{"compound": "monoclinic ordered In0.5Al1.5O3", "space_group": "Cm", "method": "r²SCAN+rVV10", "formation energy per atom [eV atom⁻¹]": -2.92}
{"compound": "cubic MgSnF6", "space_group": "Fm-3m", "system": "under 8 GPa", "method": "HSE06+BSE", "binding energy of the lowest zero-momentum exciton [eV]": 2.569, "photon energy of the first optically allowed exciton resonance [eV]": 6.299, "refractive index at λ = 589 nm from the Bethe–Salpeter equation": 1.428}
{"compound": "MoPt3Al2", "space_group": "P4/mmm", "system": "on the lattice of MoRu3Al2", "method": "SevenNet-l3i5 (machine-learned potential)", "minimum optical phonon frequency ω_min at the Γ point (imaginary modes negative) [cm-1]": 55.11}
{"compound": "hexagonal Cs4Na2AsP", "space_group": "P-6m2", "method": "PBEsol+D3(BJ)", "mh* (harmonic average over directions) [m0]": 2.429}
{"compound": "tetragonal MnPt", "space_group": "P4/mmm", "method": "HSE12", "DOS near EF (about ±0.4 eV) [states/eV per atom]": 0.219, "maximum atom-resolved spin moment [μB]": 4.481, "measured": "ordered moment 4.3 μB (for Mn, neutron diffraction)"}
{"compound": "rhombohedral Mg5ZnO6", "space_group": "R32", "system": "biaxial ε∥ = -1%, (0001) plane", "method": "rigid-ion Morse (force field)", "volume per atom [Å³/atom]": 11.1}
{"compound": "tetragonal ordered InAs0.8Sb0.2", "space_group": "I-4m2", "system": "+2.4% uniaxial deformation along [001], cell otherwise fixed", "method": "DFT-PBEsol", "minimum optical phonon frequency ω_min at the Γ point (imaginary modes negative) [cm-1]": 35.94}
{"compound": "orthorhombic K3F2Br", "space_group": "Immm", "system": "+4.5% uniaxial deformation along [100]", "method": "SG4", "strain energy per atom [meV per atom]": 2.622, "uniaxial stress (tension positive) [GPa]": 0.810}
{"compound": "tetragonal SrGeSSe", "space_group": "P4/mmm", "method": "DFT-PBEsol", "volume per atom [Å³/atom]": 24.8}
{"compound": "NaNbSe2", "space_group": "P63/mmc", "method": "PET-OMAD-S (machine-learned potential)", "bulk elastic modulus [GPa]": 64}
{"compound": "rhombohedral CaLa2Ir", "space_group": "R3m", "system": "under 4 GPa", "method": "DFT (r2SCAN)", "minimum optical phonon frequency ω_min at the Γ point (imaginary modes negative) [cm-1]": 62.89}
{"compound": "Cs4AgI3", "space_group": "Cmmm", "system": "at 8 GPa", "method": "DFT-PBEsol", "remark": "without LO-TO splitting", "ω_max(Γ) [cm-1]": 145}
{"compound": "cubic Ti2CrFe", "space_group": "Fm-3m", "method": "MACE-MPA-0 (machine-learned potential)", "longitudinal sound velocity vl (polycrystalline) [km/s]": 6.844, "shear sound speed (polycrystalline) [km/s]": 3.584, "θD^el [K]": 504.3}
{"compound": "hexagonal ZnS", "space_group": "P63mc", "system": "biaxial ε∥ = +2%, (0001) plane", "method": "DFT (r2SCAN)", "minimum optical phonon frequency ω_min at the Γ point (imaginary modes negative) [cm-1]": 18.19, "direction-averaged optical dielectric constant": 5.433, "direction-averaged n(0)": 2.331, "birefringence (ne − no)": -0.029, "measured": "unstrained ZnS (phase not stated): refractive index 2.356 (Ag-activated); unstrained ZnS (sphalerite, F-43m): electronic permittivity 5.2; unstrained ZnS (wurtzite, P63mc): size of the birefringence 0.02"}
{"compound": "triclinic K3ZnF6", "space_group": "P-1", "system": "biaxial ε∥ = +3%, (001) plane", "method": "DFT (r2SCAN)", "distance from fluorine to the furthest atom in its first coordination sphere [angstrom]": 1.956, "strain perpendicular to the (001) plane [%]": -5.261}
{"compound": "trigonal ordered MgSe0.5Te0.5", "space_group": "P3m1", "system": "under 1.5 GPa", "method": "DFT (LDA)", "theoretical minimum vertical band gap [eV]": 1.759}
{"compound": "trigonal CdHgSSe", "space_group": "P3m1", "method": "DFT-PBEsol", "volume per atom [Å³/atom]": 26.7}
{"compound": "rhombohedral KICl2", "space_group": "R-3m", "method": "hybrid DFT (HSE06)", "formation energy per atom [eV atom⁻¹]": -1.12}
{"compound": "tetragonal Ta2Pt2In", "space_group": "I4/mmm", "method": "DFT (r2SCAN)", "formation energy per atom [eV atom⁻¹]": -0.50}
{"compound": "Y6Al2N", "space_group": "Fm-3m", "method": "DFT (r2SCAN)", "remark": "doubtful: two programs disagree under PBEsol", "electron-phonon coupling constant λ": 0.721}
{"compound": "NiAgO2", "space_group": "P2/m", "method": "DFT (LDA)", "DOS near EF (about ±0.4 eV) [states/eV per atom]": 0.478}
{"compound": "monoclinic Sr3Ga2As4", "space_group": "C2/c", "method": "HISS", "theoretical VBM–CBM gap [eV]": 1.63}
{"compound": "trigonal NbReSSe3", "space_group": "P3m1", "method": "rVV10", "minimum optical phonon frequency ω_min at the Γ point (imaginary modes negative) [cm-1]": 23.92}
{"compound": "monoclinic CsMgAuSeS", "space_group": "C2/m", "method": "r²SCAN+D4", "remark": "doubtful", "mh* (harmonic average over directions) [m0]": 0.541}
{"compound": "tetragonal Cs2AuBr", "space_group": "P4/mmm", "method": "DFT-PBEsol", "static dielectric constant": 8.4}
{"compound": "La2RhNi2", "space_group": "Immm", "method": "hybrid DFT (HSE06)", "volume per atom [Å³/atom]": 19.5}
{"compound": "hexagonal Sr3BAsO3", "space_group": "P63/mmc", "method": "hybrid DFT (HSE06)", "theoretical minimum vertical band gap [eV]": 2.965}
{"compound": "AgPbBi", "space_group": "C2/m", "method": "r²SCAN+SOC", "remark": "doubtful: the cells may differ in a second way, such as a distortion that only some of them made, so their differences needn't come from the stated change", "DOS near EF (about ±0.2 eV) [states/eV per atom]": 0.238}
{"compound": "monoclinic AgGaSe2O8", "space_group": "C2/m", "method": "DFT (r2SCAN)", "remark": "without LO-TO splitting", "ω_max(Γ) [cm-1]": 960}
{"compound": "CuPt-ordered Ga0.5Al0.5As", "space_group": "R3m", "method": "SevenNet-0 (machine-learned potential)", "volume per atom [Å³/atom]": 23.6}
{"compound": "tetragonal Rb2ZrBr5I", "space_group": "I4mm", "method": "PET-MAD-S 1.6 (machine-learned potential)", "volume per atom [Å³/atom]": 36.3}
{"compound": "tetragonal CaCl2", "method": "DFT (r2SCAN)", "lattice parameter along the a axis [angstrom]": 6.409, "c-axis length [angstrom]": 4.171, "volumetric mass density [g/cm³]": 2.151, "average nearest-neighbour interatomic distance [angstrom]": 2.745, "measured": "CaCl2 (hydrophilite, Pnnm): density 2.15 g/cm³"}